Computed values

LAK on r2SCAN geometries predicts that an O atom (bonded to 2 Ga at 1.80 Å) in InGaZnO₄ quenched into the amorphous state at 270 K ps⁻¹ (defect-free quenched configuration #5) (remark: such values missed their lab check; a learned potential made the glass; the sign means little, as η is near 1) has a quadrupole coupling C_Q of ¹⁷O of -3.69 MHz.
rev-vdW-DF2 gives CH adlayer on the Si-terminated MoSi₂(112) surface (tetragonal phase) (A = 1.24 nm²) (remark: not checked against measurements; the surface itself rearranges; at best metastable in rev-vdW-DF2) a mean formation energy per adsorbate (11.3 per nm², against CH4(g) and H2(g)) of 1.45 eV.
r2SCAN on HSE06 geometries predicts that a missing Ga atom (VGa) in zinc-blende gallium monophosphide (charge -1, spin 1, about C3v symmetry, nucleus: Ga with 4 P at 2.36 to 2.37 Å, 4.61 Å from the atom with the most spin, mean of 3 alike) has a net spin on the atom (in its Voronoi cell) of -0.002 electrons.
ωB97M-V/SMD//B3LYP-D4 gives the combined attack of HF and H₃O⁺ on a Ga(OH)F(H₂O)-OGa(OH)₂(H₂O) cluster representing Ga₂O₃ with Ga–O bond rupture in aqueous medium (pathway with the new ligand coordinating to the metal first, 3 additional explicit waters, preformed etchant complex at 1 mol/L) (remark: this method missed its lab check; the metal has fewer neighbors than in many solids, so may react far more easily than its film; the metal may hold too few waters; ωB97M-V's barriers on metals are below measured ones; forms with a further bridge, which can be much lower, were left out) a gas-phase electronic part of the Gibbs energy barrier at 25 °C of 138.5 kJ/mol, a continuum solvation part of the Gibbs energy barrier at 25 °C of -92.2 kJ/mol, a zero-point part of the Gibbs energy barrier at 25 °C of -4.0 kJ/mol, a thermal enthalpy part of the Gibbs energy barrier at 25 °C of -4.1 kJ/mol and an entropic (-TΔS) part of the Gibbs energy barrier at 25 °C of 8.9 kJ/mol.